Calculated properties

alpha-Al2O3, Fe_i center, charge 0, spin 1, about S6 symmetry, nucleus: Al with 6 O at 1.85 to 1.98 Å, 2.79 Å from the atom with the most spin, mean of 6 alike by hybrid DFT (HSE06) (remark: the isotropic part lacks core polarization) -> ²⁷Al Fermi contact coupling A_iso -1.13 MHz, axial hyperfine coupling constant b of ²⁷Al with A∥ = a + 2b 0.86 MHz
wurtzite AlN (#186), V_Al–B_Al, charge 0, spin 3/2, about C1 symmetry, nucleus: Al with 4 N at 1.86 to 1.93 Å, 3.57 Å from the atom with the most spin by hybrid DFT (HSE06) (remark: the isotropic part lacks core polarization) -> ²⁷Al Fermi contact coupling A_iso -8.77 MHz, axial hyperfine coupling constant b of ²⁷Al with A∥ = a + 2b 0.38 MHz